reaction [Pt(H2O)4]²⁺ + SO4²⁻ ⇌ [Pt(SO4)(H2O)3] + H2O in aqueous solution, ligand, in any protonation state: sulfate | PBE0-D3(BJ)/SMD//B3LYP-D4 with 12 explicit outer waters (remark: the same calculation in ωB97M-V/SMD missed its lab check; the method's mean absolute error on like measurements is 2.2 log units) | log10 of the binding constant at 25 °C 5.1
the aqueous equilibrium [Cu(C3H4N2)(H2O)3]⁺ + C3H4N2 ⇌ [Cu(C3H4N2)2]⁺ + 3 H2O, ligand, in any protonation state: pyrazole | PBE0-D3(BJ)/SMD//B3LYP-D4 with no outer waters (remark: the same calculation in ωB97M-V/SMD missed its lab check; the method's mean absolute error on like measurements is 8.8 log units) | log10 of the binding constant at 25 °C 7.4